Calculated properties

## (100) ordered Ba₀.₈Ca₀.₂F₂ surface (I4/m, No. 87), 9.5 Å film
PBEsol results
surface energy per unit area: 0.89 J m⁻²

## GaTaO4 (Pnc2), (110) surface, 8.5 Å film
HSE06 results
surface energy per unit area: 1.31 J m⁻²

## AgTi₂ (I4/mmm, No. 139), Rh dopant on an Ag site, 1 in 9
r2SCAN results
substitutional energy: -1.25 eV

## Al₂In₅Sb₇ (P1, No. 1), Sn dopant on an In site (site 1 of 3), 1 in 10
r2SCAN results
calculated width of the largest electronic gap close to EF: 0.279 eV
calculated highest occupied to lowest unoccupied eigenvalue gap: 0.000 eV

## (100) PdFeP surface (P4/nmm, No. 129), 5.4 Å film
r2SCAN results
work function: 4.85 eV

## TlKCl₂ (Fm3̄m, No. 225)
r2SCAN results
heat of formation: -1.66 eV atom⁻¹

## Ni₂MgP₂ (I4/mmm, No. 139)
PBEsol results
lowest q = 0 optical phonon frequency ν_opt (minus sign if imaginary): 131.6 1/cm

## La2Pd2SiAs (P-6m2)
PET-OMAD-S (machine-learned potential) results
V/N: 21.7 Å3/atom

## Ga₄ZnIr₃Ca₂ (P4̄m2, No. 115)
vdW-DF results
D(E) averaged from about 0.4 eV below to about 0.4 eV above EF: 0.463 states/eV per atom

## HgCd₂Te₃ (P4̄m2, No. 115), neutral Te antisite on the Hg site, 24-atom cell
M06-HF results
calculated width of the largest electronic gap close to EF: 5.005 eV
calculated highest occupied to lowest unoccupied eigenvalue gap: 5.005 eV

## Ti₆N (P3̄1m, No. 162)
r2SCAN results
V/N: 15.4 Å3/atom

## (112̄0) CoFeTi₂Sb₂ surface (R3m, No. 160), 8.2 Å film
PET-OMat-S (machine-learned potential) results
surface energy per unit area: 1.64 J m⁻²

## NbSiC2 (Pmn21)
HSE06 results
D(E) averaged from about 0.2 eV below to about 0.2 eV above EF: 0.318 states/eV per atom

## Mg4IrCu (P4/mmm), neutral Mg-on-Cu antisite, 24-atom cell
PBEsol results
D(E) averaged from about 0.4 eV below to about 0.4 eV above EF: 0.287 states/eV per atom

## Rh₆B₂Sn₃Bi₂ (P6̄2m, No. 189), neutral B-site vacancy (site 2 of 2), 26-atom cell, from the pure elements
HSE06 results
remark: doubtful: it includes the strain energy of another functional's geometry
E_f: 1.88 eV

## VSnS4 (Pmn21)
r2SCAN+D3(BJ) results
net magnetization: 0.17 Bohr magnetons per atom